Simulation summary

Formula, System, Method, Remark, Quadrupole coupling eQVzz/h of ⁶⁹Ga [MHz]
GaN, "complex of calcium on the gallium site and tin on the gallium site, charge +1, spin 1/2, about C1 symmetry, nucleus: Ga with 4 N at 1.93 to 1.95 Å, 4.65 Å from the atom with the most spin", r2SCAN on HSE06 geometries, "the sign means little, as η is near 1", 4.30